Calculated properties

- Mg3Rh2Cu (P-3m1, No. 164): r2SCAN+rVV10 net moment 0.00 μB per atom
- RbNa5As2 (Immm, No. 71): r2SCAN+rVV10 net moment 0.00 μB per atom
- BaPd2Zn3 (P6/mmm, No. 191): r2SCAN+rVV10 net moment 0.00 μB per atom
- Mg6Rh (Cmcm, No. 63): r²SCAN net moment 0.00 μB per atom
- Ba15Zr4Ti12SnO48 (R3m, No. 160): HSE net moment 0.00 μB per atom
- FeGeSbO6 (P-31c, No. 163): HSE net moment 0.00 μB per atom
- Ta2V2C3 (C2/m, No. 12): r²SCAN net moment 0.00 μB per atom
- Mg8Hg8Si16BiAs31 (P1, No. 1): r2SCANh net moment 0.00 μB per atom
- Ge3TeSe2 (P3m1, No. 156): HSE06+D3 net moment 0.00 μB per atom
- SmFeCo (Imma): r²SCAN (remark: 4f moments left out) net moment 1.03 μB per atom
- (NH4)2NaAlF6 (Fm-3m): r²SCAN net moment 0.00 μB per atom
- CuMg2GaSe4 (Pmn21): r2SCAN+rVV10 net moment 0.00 μB per atom
- Ag2ZnSnTe2Se2 (C2, No. 5): r2SCAN+rVV10 net moment 0.00 μB per atom
- BiSc3Te2 (Immm, No. 71): r2SCAN+rVV10 net moment 0.00 μB per atom
- LiTaSiO5 (P2_1/c, No. 14): r²SCAN net moment 0.00 μB per atom
- Ni16SnSi15O48 (P1, No. 1): r2SCAN+U net moment 0.00 μB per atom
- calcium zinc phosphate (P-1, No. 2): HSE net moment 0.00 μB per atom
- VRh (Cmmm, No. 65): r²SCAN (remark: the magnetic order is undecided) net moment 0.00 μB per atom
- Ag2MgSiSe4 (I-42m, No. 121): r2SCAN+rVV10 net moment 0.00 μB per atom
- ZrZn2In (P4/mmm, No. 123): r²SCAN net moment 0.00 μB per atom
- YZrCo7 (R-3m): r²SCAN net moment 1.12 μB per atom
- CeRh4B4 (P42/nmc): r²SCAN net moment 0.00 μB per atom
- Y6CoBi2 (P-62m, No. 189): r²SCAN net moment 0.39 μB per atom
- SrPbGeO5 (C2/c): r²SCAN net moment 0.00 μB per atom
- Nb4AlC3 (P6_3/mmc, No. 194): r²SCAN net moment 0.00 μB per atom
- La3Co2Sn7 (Cmmm, No. 65): r2SCAN+rVV10 net moment 0.11 μB per atom
- Mg5Al7O16 (P2/m, No. 10): r2SCAN+rVV10 (remark: the magnetic order is undecided) net moment 0.04 μB per atom
- TaMo2B2 (Cmmm, No. 65): r²SCAN net moment 0.00 μB per atom
- Nb3SI4Cl3 (P3m1, No. 156): r2SCAN+rVV10 net moment 0.00 μB per atom
- TlCu2TaS4 (Ama2, No. 40): r²SCAN net moment 0.00 μB per atom
- Sc4Te3S2 (C2/m, No. 12): r²SCAN net moment 0.00 μB per atom
- LiSn3Te4 (I4/mmm, No. 139): r2SCAN+rVV10 net moment 0.00 μB per atom